Calculated properties

When TlSe-type thallium indium disulfide (110) [I4/mcm, No. 140] is calculated with r2SCAN+rVV10, the γ$_{surf}$ is 0.3 J m⁻².

When Nb$_{2}$OsB$_{2}$ [P4/mnc, No. 128] is calculated with r²SCAN, the V/N is 12 Å³ per atom.

When SrH(OH) [P2$_{1}$/m, No. 11] is calculated with r²SCAN, the ΔH$_{f}$ is -1.5 eV per atom.

When LuVO$_{3}$ perovskite is calculated with the RPA on the spins' coupling (on r2SCAN+U's orbitals) (remark: too small to rank the orders), the RPA ferromagnetic stabilization energy is 0.0 meV per magnetic atom.

When ordered Hg$_{0.2}$Cd$_{0.8}$S (11-26) [R3m, No. 160] is calculated with r²SCAN (remark: perhaps lowered by a distortion), the γ$_{surf}$ is 0.6 J m⁻².

We ran HSE on SbPO2F6 [P-1] and found that its calculated energy gap is 6.9 eV.

When Al$_{2}$VSe$_{4}$ [P-3m1, No. 164] is calculated with HSE, the calculated energy gap is 1.7 eV.

When Nb$_{2}$CoB$_{2}$ [Immm, No. 71] is calculated with r²SCAN, the elastic shear modulus is 181 GPa and the modulus of elasticity is 441 GPa.